Computed values

When Sc$_{3}$GeSi$_{4}$ (Amm2) is calculated with r²SCAN, the V/N is 17.1 A^3/atom.
When Y$_{2}$CaO$_{2}$ (I4/mmm) is calculated with r²SCAN, the V/N is 26.3 A^3/atom.